Computed values

- clean InP(110), reaction HfCl4 → HfCl3* + Cl* (dissociative adsorption), periodic surface cell, 1.47 nm²: r²SCAN+rVV10 Hf-P distance at the transition state (a bond that the reaction forms) 2.49 Å, Cl-In distance at the transition state (a bond that the reaction forms) 2.41 Å, Hf-Cl distance at the transition state (a bond that the reaction breaks) 3.67 Å, lower bound on the transition state's imaginary frequency 61 cm-1